Calculated properties

r²SCAN run on Ni₅Ge₃(101) slab (C2/c, #15), without spin polarization finished: surface formation energy = 1.5 J m-2